formula; space group; case; method; remark; formation energy [eV/atom]
Cu2AlInBr8; C2; 2 + 2 superlattice; revTPSS; doubtful: it includes the strain energy of another functional's geometry; -0.77
orthorhombic CoCuF₄; Cmmm; 1:1 superlattice; PBEsol; -; -1.59
Cr2HfZrTa2C6; Pmn21; 2 + 2 superlattice; optPBE-vdW; "not the ground state; doubtful: it includes the strain energy of another functional's geometry"; -0.47
orthorhombic Hf₂Zr₂RuRh₃; Amm2; 1:1 superlattice; LDA; doubtful: it includes the strain energy of another functional's geometry; -0.80